Calculated properties

compound; method; metal–substrate distance [angstrom]
Pb (001) on top of NaTaO3 (001); r2SCAN+rVV10; 2.60
Ag (001) on top of CaMoO4 (001); r2SCAN+rVV10; 2.38
Ni (001) on top of baddeleyite-structured ZrO2 (111); r2SCAN+rVV10; 1.43
Cu (111) on top of CaZrO3 (001); r2SCAN+rVV10; 1.83
Rh(001) on WO3(001) (monoclinic tungsten trioxide structure); r2SCAN+rVV10; 1.61
Ag(001) on MgF2(110) (rutile structure); r2SCAN+rVV10; 2.21
Pd (111) on top of polar orthorhombic hafnia-structured ZrO2 (110); r2SCAN+rVV10; 2.06
Rh (001) on top of Sc2Si2O7 (110); r2SCAN+rVV10; 1.85
Rh (001) on top of TiO2-terminated SrTiO3 (001); r2SCAN+rVV10; 2.14
Cu (111) on top of PbF2 (111); r2SCAN+rVV10; 2.15
Cr (110) on top of KCl (001); r2SCAN+rVV10; 2.43
W (110) on top of LaAlO3 (10−10); r2SCAN+rVV10; 1.49
Cu(111) on K-ended KMgF3(001) (cubic perovskite structure); r2SCAN+rVV10; 3.14
AgMg (110) on top of SrO (110); r2SCAN+rVV10; 2.67
Ni(111) on SiO2(110) (rutile structure); r2SCAN+rVV10; 1.81
Pt (001) on top of Mg2SiO4 (100); r2SCAN+rVV10; 2.08
Ru (0001) on top of SnO2 (101); r2SCAN+rVV10; 1.78
CuPd (110) on top of S-terminated Ti2SC (0001); r2SCAN+rVV10; 2.06
Cr (110) on top of baddeleyite-structured ZrO2 (001); r2SCAN+rVV10; 1.48
Ta (110) on top of LiTaO3 (10−10); r2SCAN+rVV10; 1.29
Rh (001) on top of corundum-structured Al2O3 (11−20); r2SCAN+rVV10; 1.71
Cu3Au(111) on K-ended KMgF3(001) (cubic perovskite structure); r2SCAN+rVV10; 3.08
Rh (001) on top of MgTiO3 (0001); r2SCAN+rVV10; 1.84
Ag (111) on top of BaWO4 (101); r2SCAN+rVV10; 2.64